A neutral As vacancy (site 1 of 2) in Ga5As4Sb in I-4m2 (cell size N_atoms = 30) was studied in DFT-r2SCAN, where its average outward displacement of the defect's nearest neighbors equals -0.169 Å and its largest displacement of a host atom equals 0.855 Å.
Within DFT-HSE06, a (100)-oriented surface of V3PtN in C2/m (thickness t = 8.8 Å) is found to have a vacuum work function of 4.84 eV.
A two-dimensional crystal of alpha-As (2 ML) was studied in r2SCAN+D3(BJ), where its mean nearest-neighbor separation equals 2.476 Å, its thickness t measured between outermost atomic centres equals 6.020 Å and its mean interlayer d-spacing equals 4.657 Å.
Within r2SCAN+D3(BJ)-ATM, Ga substituting for Cd in wurtzite CdTe in P63mc (1 in 18) (remark: doubtful) is found to have a total magnetic moment per cell of 0.500 μB and a max. atomic spin moment m_s of 0.123 μB.
Within GAM, a (101)-oriented surface of Y5Ru4Ga in P4/mmm (thickness t = 13.3 Å) is found to have a vacuum work function of 3.44 eV.
The (11-20) surface of WMoSi2C4 in P3m1 (4.6 Å film) was studied in DFT-r2SCAN, where its EA equals 4.60 eV.
A neutral native C interstitial in Nb4AuZnC2 in P-6m2 (cell size N_atoms = 32) was studied in rev-vdW-DF2, where its average DOS within approximately ±0.4 eV of the Fermi level equals 0.443 states/eV per atom.
Within HSE12, Sc4VRu5 in P4/mmm is found to have an average DOS within approximately ±0.4 eV of the Fermi level of 0.356 states/eV per atom.
Within DFT-PBEsol, Hf5ZrFeSn2 in Amm2 is found to have an enthalpy of formation of -0.39 eV atom⁻¹.
Within MS1, a neutral native Mo interstitial in WMoSe4 in P-6m2 (cell size N_atoms = 24) (remark: doubtful: the moment doesn't fit the electron count, so bands are partly filled on this k-mesh) is found to have a total magnetic moment per cell of 0.822 μB and a max. atomic spin moment m_s of 0.443 μB.
Within DFT-PBEsol, a (10-10) slab of MgNi2In (roughly 11 angstroms thick, using the ordered phase's crystallographic axes) is found to have an average DOS within approximately ±0.2 eV of the Fermi level of 0.710 states/eV per atom.
Within DFT-HSE06, La2TaN3O in Immm is found to have a cell volume per atom of 14.7 Å³/atom.
Within DFT-r2SCAN, a (110)-oriented surface of Ti3NSe in Cmcm (thickness t = 9.2 Å) is found to have a vacuum work function of 3.58 eV.
Within DFT (LDA), Co at the W position in WAl5 in P6322 (25% Co doping) is found to have an average DOS within approximately ±0.4 eV of the Fermi level of 0.333 states/eV per atom.
Within DFT (LDA), a (10-10)-oriented surface of Ti2CoGa3 in P63/mmc (thickness t = 13.0 Å) (remark: doubtful) is found to have a vacuum work function of 3.96 eV.
The (100) surface of Sn4GeTe5 in I4 (19.7 Å film) was studied in HSE12, where its computed energy band gap equals 1.07 eV.
Within DFT-PBEsol, CdZn2O3 in Cmc21 is found to have a cell parameter a of 3.336 Å, a b-axis lattice constant of 17.89 Å, a cell parameter along the c axis of 5.267 Å, a ρ_calc of 6.154 g/cm3, a mean nearest-neighbor separation of 2.005 Å and a mean bond length at the Zn site for 4-fold coordination of 1.982 Å.
A neutral Mn vacancy (next to 7 Co and 1 Ni) in Mn6Co5Ni in Immm (24-atom cell, from the pure elements) was studied in PET-OMat-S (machine-learned potential), where its E_form equals 2.42 eV.
Within WC, a neutral La vacancy in LaAuCu4 in F-43m (24-atom cell, from the pure elements) (remark: doubtful: it includes the strain energy of another functional's geometry) is found to have an E_form of 4.39 eV.
A neutral In vacancy in a sheet of InSiS3 (cell size N_atoms = 30) was studied in LAK (remark: doubtful), where its vacuum work function equals 5.65 eV.
Within DFT-HSE06, a (100)-oriented surface of Cu2SiSSe2 in Cmc21 (thickness t = 11.4 Å) is found to have a computed direct band gap of 2.498 eV.
Within HSE12s, a (110)-oriented surface of Cs2TlMnCl6 in Fm-3m (thickness t = 7.5 Å) is found to have a computed energy band gap of 1.50 eV.
A two-dimensional crystal of LaBr2 in R3m (4 ML) was studied in rev-vdW-DF2, where its mean nearest-neighbor separation equals 3.041 Å, its thickness t measured between outermost atomic centres equals 24.61 Å and its mean interlayer d-spacing equals 6.920 Å.
A (100)-oriented surface of Rb2PdSe2 in Immm (thickness t = 7.6 Å) was studied in DFT-r2SCAN, where its computed energy band gap equals 0.47 eV.
Within DFT-r2SCAN, a (100)-oriented surface of SrNi2Si in Pmmn (thickness t = 4.0 Å) is found to have a computed energy band gap of 0.00 eV.
Within AM05, a (110)-oriented surface of VCo3Ga2 in P4/mmm (thickness t = 3.8 Å) is found to have a vacuum work function of 4.36 eV.
Within DFT-PBEsol, Cl at the Te position (site 2 of 2) in Pd13Te3 in Fd-3m (1 out of 6) is found to have an average DOS within approximately ±0.4 eV of the Fermi level of 0.640 states/eV per atom.
Within DFT-HSE06, As at the Si position (site 5 of 10) in SnSi5 in P3m1 (1 out of 30) is found to have an average DOS within approximately ±0.4 eV of the Fermi level of 0.113 states/eV per atom.
Within HSE06+D3(BJ), a neutral native P interstitial in AlPS4 in C2/m (cell size N_atoms = 48) (remark: doubtful: the result may have an error that comes from the set-up or the analysis) is found to have a max. atomic spin moment m_s of 0.253 μB.
A (001)-oriented surface of NbW6Mo5 in Immm (thickness t = 6.7 Å) was studied in DFT (LDA) (remark: doubtful: it includes the strain energy of another functional's geometry), where its surface energy γ equals 3.71 J/m^2.
Sc5CNCl7 in Cm (middle one of the dopant pairs) was studied in HISS, where its average DOS within approximately ±0.4 eV of the Fermi level equals 0.111 states/eV per atom.
A neutral Se vacancy (site 6 of 8) in Cd7HgSe8 in P3m1 (cell size N_atoms = 48) was studied in DFT-PBEsol, where its computed largest spacing between adjacent energy levels near the Fermi level equals 0.420 eV and its computed energy of the lowest unoccupied state relative to the highest occupied state equals 0.420 eV.